Calculated properties

According to r2SCAN+rVV10, the TiN/o-HfO<sub>2</sub>/TiN stack in short circuit ((001)-oriented Pca2_1 film, Ti-terminated (111) electrodes) (8 cation planes thick, rock-salt TiN strained to fit the film, abrupt single-domain model, polarization counted from cubic fluorite, with 1 O removed for each outermost cation at its top interface, polarized toward the top interface, at the interface that the polarization points toward) (remark: not checked against measurements; the film reconstructed here) has an areal number density of film Hf to electrode Ti contacts of 29.3 per nm², a minimum distance between Hf in the film and Ti in the electrode of 2.82 angstrom and a mean contact distance between the film's hafnium and the electrode's titanium atoms of 3.27 angstrom.